DFT results

compound	system	functional	remark	Mo 3d5/2 BE (vs. E<sub>F</sub>, one-point calibration to experiment) [eV]	molybdenum 3d5/2 core-electron binding energy shift (ΔCEBE) from the same level in the substrate [eV]	initial-state contribution to the Mo 3d5/2 core-level shift relative to the substrate peak [eV]	core-hole screening contribution to the Mo 3d5/2 BE shift relative to the substrate signal [eV]
Mo(110), with half a layer of O in threefold hollows (2×1)	surface Mo atom (bonded to 2 O and 10 Mo, and to O of the adsorbate; 1.1 Å below the adsorbate-free surface's top heavy atom) beside reacted Si(OEt)4 (split into C6H15O3Si (on Mo and O) and C2H5O (on Mo)), coverage 0.89 per nm²	r2SCAN ΔSCF on r2SCAN+rVV10 geometries	its lab check passed, but had no case like this; other products may be lower	228.40	0.50	0.64	-0.14